DFT results

RbAgF3 (space group Pm-3m), +1% uniaxial strain along [111] by r²SCAN → computed electronic band gap 0.00 eV